Q: What does hybrid DFT (HSE06) give for a (0001) slab of Cu2IrMg4 in R-3m (t_film = 21.1 Å)?
A: The theoretical band gap is 0.00 eV.